Calculated properties

| formula | symmetry | case | functional | remark | result |
|---|---|---|---|---|---|
| Pt2FeNi2Si2 | C2/m | spins up-up-down | r2SCAN meta-GGA | doubtful | energy relative to the FM-initialized state 8.959 meV per Fe atom |
| C9H8BrNO | P-1 | P = 8 GPa | HSE06+D3(BJ) | - | theoretical lowest direct bandgap 3.774 eV |